Computed values

Q: What does r²SCAN give for hexagonal AuC2GeZr4 (space group P-6m2)?
A: The reflectance at 450 nm is 47 %, the reflectance at 550 nm is 52 %, the reflectance at 633 nm is 41 % and the reflectance at 650 nm is 41 %.

Task: estimate the r²SCAN result for orthorhombic CoSi2Sm (space group Cmcm).
Answer: reflectance at 450 nm 40 %, reflectance at 550 nm 41 %, reflectance at 633 nm 41 % and reflectance at 650 nm 43 %

Q: What does r²SCAN give for monoclinic C4Ti5V (space group C2/m)?
A: The reflectance at 450 nm is 45 %, the reflectance at 550 nm is 46 %, the reflectance at 633 nm is 52 % and the reflectance at 650 nm is 54 %.

Q: What does r²SCAN give for tetragonal Hf2Rh2Sn (space group P4/mbm)?
A: The reflectance at 450 nm is 48 %, the reflectance at 550 nm is 48 %, the reflectance at 633 nm is 50 % and the reflectance at 650 nm is 51 %.

Q: What does r²SCAN give for cubic CrRu2Sb (space group Fm-3m)?
A: The reflectance at 450 nm is 54 %, the reflectance at 550 nm is 55 %, the reflectance at 633 nm is 54 % and the reflectance at 650 nm is 53 %.

Q: What does r²SCAN give for tetragonal Au3In (space group I4/mmm)?
A: The reflectance at 450 nm is 67 %, the reflectance at 550 nm is 74 %, the reflectance at 633 nm is 78 % and the reflectance at 650 nm is 79 %.

Q: What does r²SCAN give for tetragonal ordered LaGa1.5Al2.5 (space group P-4m2)?
A: The reflectance at 450 nm is 61 %, the reflectance at 550 nm is 58 %, the reflectance at 633 nm is 62 % and the reflectance at 650 nm is 63 %.

Task: estimate the r²SCAN result for trigonal In3Pd2 (space group P-3m1).
Answer: reflectance at 450 nm 54 %, reflectance at 550 nm 59 %, reflectance at 633 nm 59 % and reflectance at 650 nm 59 %

Q: What does r²SCAN give for orthorhombic AlGa5Mg6 (space group Immm)?
A: The reflectance at 450 nm is 78 %, the reflectance at 550 nm is 71 %, the reflectance at 633 nm is 74 % and the reflectance at 650 nm is 75 %.

Task: estimate the r²SCAN result for Rh2MnIn (space group Fm-3m).
Answer: reflectance at 450 nm 49 %, reflectance at 550 nm 52 %, reflectance at 633 nm 53 % and reflectance at 650 nm 53 %

Task: estimate the r²SCAN result for tetragonal AgCIrSr2 (space group P4/mmm).
Answer: reflectance at 450 nm 40 %, reflectance at 550 nm 45 %, reflectance at 633 nm 45 % and reflectance at 650 nm 43 %

Task: estimate the r²SCAN result for tetragonal In4Rh3Ru (space group P4/mmm).
Answer: reflectance at 450 nm 47 %, reflectance at 550 nm 48 %, reflectance at 633 nm 50 % and reflectance at 650 nm 50 %

Q: What does r²SCAN give for La2Ir2Sn (space group Immm)?
A: The reflectance at 450 nm is 46 %, the reflectance at 550 nm is 45 %, the reflectance at 633 nm is 48 % and the reflectance at 650 nm is 51 %.

Q: What does r²SCAN give for orthorhombic AlB4Y (space group Pbam)?
A: The reflectance at 450 nm is 41 %, the reflectance at 550 nm is 45 %, the reflectance at 633 nm is 49 % and the reflectance at 650 nm is 49 %.

Task: estimate the r²SCAN result for Sr2Rh2P (space group C2/c).
Answer: reflectance at 450 nm 41 %, reflectance at 550 nm 52 %, reflectance at 633 nm 53 % and reflectance at 650 nm 53 %

Task: estimate the r²SCAN result for monoclinic Al11LaPd (space group C2/m).
Answer: reflectance at 450 nm 74 %, reflectance at 550 nm 77 %, reflectance at 633 nm 78 % and reflectance at 650 nm 79 %

Q: What does r²SCAN give for cubic CRh3Tm (space group Pm-3m)?
A: The reflectance at 450 nm is 52 %, the reflectance at 550 nm is 55 %, the reflectance at 633 nm is 49 % and the reflectance at 650 nm is 49 %.

Q: What does r²SCAN give for hexagonal C2SbTeTi4 (space group P-6m2)?
A: The reflectance at 450 nm is 40 %, the reflectance at 550 nm is 44 %, the reflectance at 633 nm is 53 % and the reflectance at 650 nm is 53 %.

Task: estimate the r²SCAN result for tetragonal Ru2ScSn (space group P4/mmm).
Answer: reflectance at 450 nm 42 %, reflectance at 550 nm 48 %, reflectance at 633 nm 45 % and reflectance at 650 nm 44 %

Task: estimate the r²SCAN result for tetragonal MnPt3 (space group I4/mmm).
Answer: reflectance at 450 nm 66 %, reflectance at 550 nm 65 %, reflectance at 633 nm 63 % and reflectance at 650 nm 63 %

Q: What does r2SCAN+rVV10 give for tetragonal La3NZn (space group P4/mbm)?
A: The reflectance at 450 nm is 52 %, the reflectance at 550 nm is 53 %, the reflectance at 633 nm is 57 % and the reflectance at 650 nm is 57 %.

Q: What does r²SCAN give for tetragonal Au5Ba2Ga (space group I4mm)?
A: The reflectance at 450 nm is 54 %, the reflectance at 550 nm is 54 %, the reflectance at 633 nm is 52 % and the reflectance at 650 nm is 52 %.

Task: estimate the r2SCAN+rVV10 result for Sr2AuAs (space group Amm2).
Answer: reflectance at 450 nm 40 %, reflectance at 550 nm 40 %, reflectance at 633 nm 36 % and reflectance at 650 nm 36 %

Task: estimate the r²SCAN result for orthorhombic B4Ru5Y2 (space group Fmmm).
Answer: reflectance at 450 nm 43 %, reflectance at 550 nm 42 %, reflectance at 633 nm 45 % and reflectance at 650 nm 47 %

Q: What does r²SCAN give for tetragonal Rh5UZn2 (space group I4/mmm)?
A: The reflectance at 450 nm is 61 %, the reflectance at 550 nm is 60 %, the reflectance at 633 nm is 59 % and the reflectance at 650 nm is 59 %.

Task: estimate the r2SCAN+rVV10 result for rhombohedral AsBi3 (space group R3m).
Answer: reflectance at 450 nm 77 %, reflectance at 550 nm 75 %, reflectance at 633 nm 70 % and reflectance at 650 nm 69 %

Q: What does r²SCAN give for hexagonal Al3Ge2PdZr3 (space group P-62m)?
A: The reflectance at 450 nm is 48 %, the reflectance at 550 nm is 51 %, the reflectance at 633 nm is 55 % and the reflectance at 650 nm is 55 %.

Task: estimate the r²SCAN result for orthorhombic NiSn4Sr (space group Cmcm).
Answer: reflectance at 450 nm 64 %, reflectance at 550 nm 65 %, reflectance at 633 nm 69 % and reflectance at 650 nm 70 %

Q: What does r²SCAN give for tetragonal B2SnTa5 (space group I4/mcm)?
A: The reflectance at 450 nm is 46 %, the reflectance at 550 nm is 50 %, the reflectance at 633 nm is 54 % and the reflectance at 650 nm is 55 %.

Q: What does r²SCAN give for tetragonal BaIn2Rh2 (space group P4/nmm)?
A: The reflectance at 450 nm is 52 %, the reflectance at 550 nm is 59 %, the reflectance at 633 nm is 59 % and the reflectance at 650 nm is 59 %.

Task: estimate the r²SCAN result for ZrV6Ge6 (space group P6/mmm).
Answer: reflectance at 450 nm 45 %, reflectance at 550 nm 48 %, reflectance at 633 nm 50 % and reflectance at 650 nm 50 %

Task: estimate the r²SCAN result for monoclinic CaIn2Ni2 (space group C2/m).
Answer: reflectance at 450 nm 49 %, reflectance at 550 nm 57 %, reflectance at 633 nm 63 % and reflectance at 650 nm 64 %